First-principles data

CaOs6Pt2Sb24Sr in R-3, no. 148, (4-1-32) face; r2SCAN meta-GGA (remark: may be polar); E_surf 1.09 J/m2
SeTe in P1, no. 1, (100) face; r2SCAN+rVV10; E_surf 0.25 J/m2
Cs6TlGaSb4 in P-1, (001) surface; r2SCAN meta-GGA; E_surf 0.12 J/m2
NbP4Si2 in R3m, no. 160, (0001) face; r2SCAN+rVV10; E_surf 0.17 J/m2
Ag2O12Te2ThZn3 in I41/acd, no. 142, (100) face; r2SCAN meta-GGA (remark: may be polar); E_surf 1.12 J/m2
CCsO4Sc in P-62m, no. 189, (11-20) face; r2SCAN+rVV10; E_surf 0.64 J/m2
Cl4NbO2V in P1, no. 1, (20-1) face; r2SCAN meta-GGA (remark: perhaps lowered by a distortion); E_surf 0.26 J/m2
chalcopyrite GeSb2Zn in I-42d, no. 122, (101) face; r2SCAN meta-GGA; E_surf 0.62 J/m2
ReSiTc2 in P4/mmm, no. 123, (102) face; r2SCAN meta-GGA; E_surf 2.36 J/m2
In3MgN3O in Pmc21, no. 26, (010) face; r2SCAN+rVV10; E_surf 1.38 J/m2
PbSn2GeTe4 in Cm, (11-3) surface; r2SCAN+rVV10; E_surf 0.35 J/m2
AsIn4P3 in P-43m, no. 215, (210) face; r2SCAN+rVV10; E_surf 1.03 J/m2
La2Rh3CuGe4 in P-4m2, (102) surface; r2SCAN meta-GGA; E_surf 1.22 J/m2
P5Sc4Zr in P63/mmc, no. 194, (10-12) face; r2SCAN meta-GGA; E_surf 1.41 J/m2
In2Se5Ti in P-1, no. 2, (010) face; r2SCAN+rVV10; E_surf 0.36 J/m2
HfOZr in Cmmm, no. 65, (201) face; r2SCAN meta-GGA (remark: perhaps lowered by a distortion); E_surf 1.56 J/m2
magnesium metaborate (MgB2O4) in I-4, no. 82, (110) face; r2SCAN meta-GGA; E_surf 0.99 J/m2
δ′-niobium mononitride in P63/mmc, no. 194, (20-23) face; r2SCAN meta-GGA; E_surf 2.66 J/m2
GdMnNi2Cu2 in Imm2, (013) surface; r2SCAN meta-GGA; E_surf 1.62 J/m2
BaSr3Be4Si4 in P-3m1, (11-28) surface; r2SCAN meta-GGA; E_surf 0.92 J/m2
TlVCl6 in C2/c, (112) surface; r2SCAN+rVV10; E_surf 0.23 J/m2
As3SbSn2 in I4/mmm, no. 139, (110) face; r2SCAN+rVV10; E_surf 0.54 J/m2
Pd6ScZr in P4/mmm, no. 123, (112) face; r2SCAN meta-GGA; E_surf 1.81 J/m2
Ga3NbRhRu3 in R-3m, no. 166, (11-20) face; DFT (PBEsol); E_surf 2.08 J/m2
ReW in P4/nmm, no. 129, (113) face; DFT (PBEsol); E_surf 3.56 J/m2
AgScO2 in R-3m, (10-17) surface; r2SCAN meta-GGA (remark: perhaps lowered by a distortion); E_surf 1.03 J/m2
BaGe4O9 in P321, (20-21) surface; r2SCAN meta-GGA; E_surf 1.17 J/m2
ZnBe2Te3 in Cc, (010) surface; r2SCAN meta-GGA; E_surf 0.38 J/m2
CuC2H6SeCl in P21/c, no. 14, (010) face; r2SCAN+rVV10 (remark: perhaps lowered by a distortion); E_surf 0.24 J/m2
BSc2SeSi in P63/mmc, no. 194, (11-22) face; r2SCAN meta-GGA; E_surf 1.29 J/m2
N4TiZr2 in Pnma, no. 62, (100) face; r2SCAN meta-GGA; E_surf 1.71 J/m2
Be2Mn2Al3Ir5Se16 in P2/m, (100) surface; r2SCAN meta-GGA (remark: may be polar); E_surf 0.79 J/m2